With HSE06, we obtain for the Co_Hf defect in ordered Hf₀.₅Zr₀.₅O₂ in Pc (polar orthorhombic phase, Hf and Zr in alternate (001) planes, charge -2, spin 3/2, about C1 symmetry, nucleus: O with 2 Zr at 2.11 to 2.21 Å, 1 Co at 2.14 Å and 1 Hf at 2.19 Å, 2.14 Å from the atom with the most spin) a principal ¹⁷O hyperfine value (smallest in size) of -8.39 MHz, a principal ¹⁷O hyperfine value (middle in size) of -8.58 MHz, a principal ¹⁷O hyperfine value (largest in size) of -15.1 MHz and a core-polarization part of the isotropic ¹⁷O hyperfine coupling of 1.11 MHz. With r2SCAN, we obtain for Zn at the Ir Σ3 (112)[1-10] symmetric tilt GB (fcc) (solute on the Ir site 1.4 Å away from the interface plane, boundary area of 0.72 nm² per solute atom) (remark: this method missed its lab check) a segregation energy from a substitutional site in bulk Ir (negative if bound) of -0.07 eV. With HSE06 on r²SCAN+rVV10 geometries, we obtain for lanthanum and tantalum co-doped HfO₂, monoclinic P21/c polymorph, 6.25% and 6.25% of cation sites respectively (on a (001) polar-phase template at +2% epitaxial strain, in its own energetically favored orientation, one Hf₂₈La₂Ta₂O₆₄ quasirandom configuration) (remark: not checked against measurements) an energy relative to the polar Pca21 film of -76.6 meV per formula unit. With transition-state theory with Eckart tunneling on CCSD(T)//ωB97X-D3(BJ), we obtain for the gas-phase protolysis ZrF4 + HN(CH3)2 → Zr(N(CH3)2)F3 + HF (remark: the same calculation in ωB97M-V missed its lab check on rates; its basis overbinds saddles with such heavy atoms, so the barrier is probably too low) a log10 of the rate constant in cm³ molecule⁻¹ s⁻¹ (100 °C, high-pressure limit) of -23.0, a log10 of the rate constant in cm³ molecule⁻¹ s⁻¹ (200 °C, high-pressure limit) of -20.8, a log10 of the rate constant in cm³ molecule⁻¹ s⁻¹ (300 °C, high-pressure limit) of -19.4 and a log10 of the rate constant in cm³ molecule⁻¹ s⁻¹ (400 °C, high-pressure limit) of -18.3. With HSE06-D3(BJ)//r²SCAN+rVV10, we obtain for the reaction Zn(C2H5)2(g) → ZnC2H5* + C2H5* (dissociative adsorption; ZnC2H5 goes to the N atom and C2H5 to the Al atom) at two bonded surface atoms (bare Al and bare N) on clean AlN(11-20) slab (slab area 1.07 nm² per cell) (remark: not checked against measurements; the path is probably at a poor site) a reaction energy (from the separated reactants to the product) of -1.96 eV. Calculations on an O vacancy (charge 0; 2.7 Å into the amorphous InGaZn4O7 from the interface; nearest its centre are Ga at 1.5 Å, Zn at 1.7 Å and Zn at 2.0 Å) in a stack of amorphous HfO2 on amorphous InGaZn4O7 with PBEsol on HSE06 geometries (remark: atoms' shifts narrowly missed their lab check; one small model of the interface) yield an initial-state O 1s binding-energy shift caused by the defect (one atom 2.7 Å from the defect's centre, the higher in value of 2 sorts there) of 0.14 eV, an initial-state O 1s binding-energy shift caused by the defect (one atom 2.8 Å from the defect's centre) of 0.16 eV, an initial-state O 1s binding-energy shift caused by the defect (mean over 2 atoms 2.9 Å from the defect's centre) of 0.08 eV, an initial-state O 1s binding-energy shift caused by the defect (one atom 3.1 Å from the defect's centre, the lower in value of 2 sorts there) of -0.08 eV, an initial-state O 1s binding-energy shift caused by the defect (one atom 3.1 Å from the defect's centre, the higher in value of 2 sorts there) of 0.12 eV and an initial-state O 1s binding-energy shift caused by the defect (one atom 3.3 Å from the defect's centre, the lower in value of 2 sorts there) of -0.11 eV. With detailed balance with unit sticking on r²SCAN+rVV10//rev-vdW-DF2, we obtain for Al(CH₃)Cl₂ adsorbed on Al/Cu-terminated θ-CuAl₂ (101) slab (remark: the same calculation in rev-vdW-DF2 missed its lab check on binding energies) a log10 of the desorption rate constant in s⁻¹ (200 °C) of 0.2, a log10 of the desorption rate constant in s⁻¹ (300 °C) of 3.1 and a log10 of the desorption rate constant in s⁻¹ (400 °C) of 5.1. Calculations on an O atom (bonded to 1 In, 1 Ga and 2 Zn at 1.91 to 2.39 Å) in amorphous In-Ga-Zn-O (In:Ga:Zn = 1:2:1) (pristine structure from quench run 5) with LAK on r²SCAN geometries (remark: such values missed their lab check; a learned potential made the glass) yield a quadrupole coupling C_Q of ¹⁷O of 4.25 MHz. With r²SCAN+rVV10, we obtain for perovskite BaTiO3 with 1 Si for Ti in 8 formula units (stress-free, space group Cm) (remark: not checked against measurements; functionals give different forms of the perovskite cell) a share of O in the conduction band edge of 0.09. Calculations on a CoAl(110)/FE-ZrO₂(001) (Pca2_1)/CoAl(110) junction at zero bias (short circuit) (8 cation planes thick, CsCl-type CoAl strained to fit the film, abrupt single-domain model, polarization counted from cubic fluorite, polarized from bottom to top, with one O moved from the film's outermost layer into the electrode at the top interface, one per 80 Å², neutral cell, planes counted from the interface that the polarization points away from) with r²SCAN+rVV10 (remark: not checked against measurements; the electrode is strained by up to 6.5%) yield an out-of-plane polar cation-anion offset in cation plane 2 of 0.33 Å, an out-of-plane polar cation-anion offset in cation plane 3 of 0.34 Å, an out-of-plane polar cation-anion offset in cation plane 4 of 0.34 Å, an out-of-plane polar cation-anion offset in cation plane 5 of 0.35 Å, an out-of-plane polar cation-anion offset in cation plane 6 of 0.35 Å and an out-of-plane polar cation-anion offset in cation plane 7 of 0.35 Å. With r²SCAN+rVV10, we obtain for the reaction GeH4(g) → GeH3* + H* (dissociative adsorption) at two neighbouring top atoms (bare C and bare C) on otherwise H-covered 4H-SiC(000-1) (0.98 nm² cell) (remark: its electronic state is in doubt; the saddle covers only part of the step) a Ge-C distance at the transition state (a bond that the reaction forms) of 4.38 Å, a H-C distance at the transition state (a bond that the reaction forms) of 1.76 Å, a Ge-H distance at the transition state (a bond that the reaction breaks) of 1.59 Å and a lower bound on the transition state's imaginary frequency of 127 cm-1. With HSE06, we obtain for O vacancy with added N near the amorphous HfO₂/amorphous InGa₃Zn₂O₈ interface (d_int = 1.4 Å (in a-InGa₃Zn₂O₈, from interface #1)) (remark: one site in one model; the defect moves or rebonds away from this site) a net spin moment (charge state +3) of 2 μB, a length of the N atom's shortest bond, to O (charge state +3) of 1.220 Å, an intrinsic atomic orbital (IAO) charge of the N atom (charge state +3) of -0.47 e and a largest Hirshfeld spin of one atom, on N (charge state +3) of 0.85 μB.